Formula	Space group	Case	Method	Remark	Result
EtSH adsorbed on α-cristobalite SiO2(101) with 4.9 Si-CH3 per nm²	-	coverage 0.61 per nm², intact	HSE06-D3//r²SCAN+rVV10	not checked against measurements	electronic adsorption energy ΔE_ads, exothermic negative -0.39 eV
In-Ga-O in the amorphous phase (In:Ga at. ratio 1:1)	-	In atom (with a share of the trapped electrons; neighbours O at 2.12, 2.16, 2.20 and 2.24 Å; nearest metal In at 2.87 Å; 2.98 Å from the defect) at interstitial H (charge -1; as a hydroxyl; nearest metals In at 2.7 Å, In at 2.7 Å, Ga at 2.9 Å, In at 3.0 Å and In at 3.0 Å)	DFT-r2SCAN	not checked against measurements; a learned potential made the glass; metals trap two of the electrons, and in HSE06 such forms are almost never as stable as charge +1; without the cell's charged background, about 0.2 eV higher per unit of positive charge; with the core hole its sign may differ	In 1s XPS binding energy shift (initial-state approximation) referenced to the mean of all In sites in the defect-free film 0.10 eV; defect-induced initial-state shift in the In 1s binding energy of the same atom -0.14 eV
4H-SiC	P63mc	B on C's site next to O on C's site, 4H polytype, charge 0, spin 1/2, on the hexagonal site of C and the quasi-cubic site of C, about Cs symmetry, nucleus: Si with 4 C at 1.86 to 1.90 Å, 3.09 Å from the atom with the most spin, mean of 2 alike	DD-PBE0 on HSE06 geometries	-	net spin within the atom's Voronoi cell 0.011 electrons
parallel GaSe homobilayer undergoing a sliding-induced stacking transition from AbbA BccB to AbbA CaaC	-	site order: bottom to top, uppercase = anion	optB86b-vdW	not checked against measurements; sensitive to the choice of valence shells	γ_DW (shear, Frenkel-Kontorova) 0.671 eV/nm; Frenkel-Kontorova tensile soliton energy 1.079 eV/nm; domain wall width w_tensile (FK model) 6.76 nm
Ag substituting for one Ni atom at a depth of 0.2 Å in Al/Ni-terminated NiAl(110)	-	-	rev-vdW-DF2	-	vertical offset of Ag above the highest atoms of the clean substrate 0.44 angstrom; distance of Ag from the ideal lattice position 0.64 angstrom; Ag–Al nearest-neighbour distance 2.62 angstrom; Ag–Ni nearest-neighbour distance 2.94 angstrom; Bader charge on Ag -0.96 e; maximum host-atom displacement 0.11 angstrom
Cl on O's site in amorphous In-Ga-Zn oxide (In:Ga:Zn = 1:3:6)	-	at an O site originally bonded to Ga at 1.83 Å, Zn at 2.04 Å, In at 2.13 Å, Fermi level at the conduction band minimum, against ½Cl2 and ½O2	DFT-r2SCAN	a learned potential made the glass; not checked against measurements; one site in one model	E^f (q = +1) 1.01 eV
gaseous Ta(NH2)2	-	name: diamidotantalum	ωB97M-V//ωB97X-D3(BJ)	-	electronic spin-state splitting E_quartet − E_doublet 0.37 eV
tetragonal P42/nmc phase of Hf0.5Zr0.5O2 with 3.12% of the O sublattice left vacant without charge compensation	-	film constrained in plane to the (111) net of the polar phase, biaxially strained by +2%, own lowest-energy orientation, alloy modeled by one Hf16Zr16O62 SQS	DFT-r2SCAN	not checked against measurements; the tetragonal cell is distorted, and is tetragonal only on average	shortest pseudocubic lattice parameter 5.098 angstrom; intermediate-length cell edge in the pseudocubic setting 5.109 angstrom; longest pseudocubic axis 5.238 angstrom
two-atom system of uncharged Y and Cd in free space	-	lowest electronic state found, relative to the separated-atom limit	scalar-relativistic PBE0	not checked against measurements	pair interaction energy at an interatomic distance of 0.7 Å 937.1 eV; pair interaction energy at an interatomic distance of 0.8 Å 561.6 eV; pair interaction energy at an interatomic distance of 0.9 Å 340.9 eV; pair interaction energy at an interatomic distance of 1 Å 213.8 eV; pair interaction energy at an interatomic distance of 1.1 Å 138.6 eV; pair interaction energy at an interatomic distance of 1.2 Å 92.14 eV
gas-phase dissociative ionization e⁻ + Ta(OEt)4 → Ta(OEt)3⁺ + OEt + 2 e⁻	-	-	ωB97M-V//ωB97X-D3(BJ)	not checked against measurements; a structure keeps a stray imaginary mode	thermochemical threshold at 0 K 9.35 eV
γ-TiH	P42/mmc	-	RPBE	the lattice has imaginary phonons at 295 K in one or more functionals	cell length a 2.977 angstrom; c lattice constant 4.619 angstrom
gas-phase dissociative ionization e⁻ + dmap → CH2NMe2⁺ + MeCHO + 2 e⁻	-	parent molecule: 1-dimethylamino-2-propoxyl radical	CCSD(T)//ωB97X-D3(BJ)	not checked against measurements	thermochemical threshold at 0 K 5.42 eV
gas-phase reaction Zn(NEt2)2 + H2O → Zn(NEt2)(OH) + HNEt2	-	-	r²SCAN-D4//PBE0-D3(BJ)	not checked against measurements	enthalpy of reaction at 298 K -16.2 kJ mol⁻¹
CH3C(O)2CHC(CH3)O adsorbed on Ir(111)	-	-	r²SCAN+rVV10//rev-vdW-DF2	the same calculation in rev-vdW-DF2 missed its lab check	E_f [CH4(g)/H2O(g)/H2(g) reference] 5.11 eV
a bilayer of WSSe (Se-W-S from the bottom) on WSSe (S-W-Se from the bottom) midway between AbA BcB and AbA CaC stacking	-	sites lettered from the bottom, anions in capitals, doped by two symmetric gates, carriers at 300 K, atoms held fixed	DFT (LDA)	not checked against measurements	electronic free energy relative to AbA BcB stacking at a hole density of 3×10¹³ cm⁻² 16.88 meV per unit cell; electronic free energy relative to AbA BcB stacking at a hole density of 1×10¹³ cm⁻² 16.43 meV per unit cell; electronic free energy relative to AbA BcB stacking at a hole density of 0.3×10¹³ cm⁻² 16.20 meV per unit cell; electronic free energy relative to AbA BcB stacking with no carriers 16.08 meV per unit cell; electronic free energy relative to AbA BcB stacking at an electron density of 0.3×10¹³ cm⁻² 16.07 meV per unit cell; electronic free energy relative to AbA BcB stacking at an electron density of 1×10¹³ cm⁻² 16.03 meV per unit cell
HfO2 on SiO2/Si(001)	-	interstitial H (charge -1; 0.9 Å into the amorphous SiO2 from the Si/SiO2 interface at the channel's upper face; nearest its centre are H at 0.0 Å, Si at 1.5 Å and O at 2.3 Å) in a stack	PBEsol on HSE06 geometries	atoms' shifts narrowly missed their lab check; one small model of the interface	defect-induced Si 2p BE shift in the initial-state approximation (one atom, 4.1 Å from the defect center) -0.48 eV; defect-induced Si 2p BE shift in the initial-state approximation (one atom, 4.2 Å from the defect center) -0.39 eV
the reaction RuO(cymene)* → RuO* + cymene* on Ru(0001)	-	cymene: p-cymene	r²SCAN+rVV10//rev-vdW-DF2	the same calculation in rev-vdW-DF2 missed its lab check; only an estimate, as no saddle converged	activation energy from the adsorbed reactant 1.49 eV
beta-Si3N4	P63/m	B on Si's site next to interstitial H, charge -1, spin 1/2, about C1 symmetry, nucleus: B with 4 N at 1.60 to 1.62 Å, part of the defect, 2.94 Å from the atom with the most spin	DFT-HSE06	this charge is never the stable one; in a test radical the isotropic part was over 25% off the all-electron value	isotropic component of the boron-11 hyperfine interaction -0.06 MHz; dipolar hyperfine coupling T of ¹¹B (A∥ = a_iso + 2T) 0.86 MHz
aqueous-phase deprotonation step [Ta(C4H4O6)(OH)3(H2O)] → [Ta(C4H3O6)(OH)3]⁻ + H2O + H⁺	-	ligand, in any protonation state: L-tartrate	PBE0-D3(BJ)/SMD//B3LYP-D4 with no outer waters and a literature proton hydration energy	the same calculation in ωB97M-V/SMD missed its lab check; the method's mean absolute error on like measurements is 4.1 log units	dissociation constant (pKa, 25 °C) 1.1
Ti5Si3	P63/mcm	neutral Ti vacancy	DFT-r2SCAN	not checked against measurements	formation energy relative to bulk Ti 2.87 eV
amorphous oxide with a metal composition of In:Ga:Zn = 2:3:1	-	Zn atom (neighbours O at 1.91, 1.96, 2.03 and 2.07 Å; nearest metal Ga at 2.98 Å), pristine structure from quench run 1	HSE06 ΔSCF on r²SCAN geometries	not checked against measurements; a learned potential made the glass	Zn 2p BE shift vs. mean Zn BE of the defect-free film 0.42 eV
hydroxylated m-ZrO2(-111) (4.5 bridging OH nm⁻²)	-	reaction O-Zr(NMe2)3* → O-Zr(NMe2)(NMeCH2)* + HNMe2 (hydrogen transfer between ligands; following O-H* + Zr(NMe2)4 → O-Zr(NMe2)3* + HNMe2; the grafted Zr is bonded to two O of the surface), 1.33 nm² slab cell	RPBE//r²SCAN+rVV10	not checked against measurements	reaction energy including product desorption 1.40 eV; energy of reaction to the separated products, best of the sites examined 1.05 eV; reaction energy to the adsorbed products, before desorption 0.91 eV; desorption energy of the gas-phase product 0.49 eV
TiC	Fm-3m	cleavage on the (311) plane, cut between atomic planes 0.65 Å apart, with C outermost on one side and Ti on the other	r²SCAN+rVV10 on r²SCAN geometries	not checked against measurements; r2SCAN probably overstates the clean faces' magnetism	unrelaxed work of separation (both surfaces combined) 9.42 J/m2; σ_max of the rigid traction–separation curve (estimated at the r²SCAN peak position) 53.3 GPa
1T-hafnium disulfide	P-3m1, No. 164	boron interstitial, dopant-favourable growth limit, μ_B − μ_B(elemental) = -0.16 eV	r²SCAN+rVV10 with HSE06 band edges	a lower state may be missing; the guest may have taken a host atom's site; not converged with the cell's size; not checked against measurements	formation energy at the VBM for charge state +3 -1.46 eV; formation energy ΔE_f with the Fermi level at the center of the bandgap 1.32 eV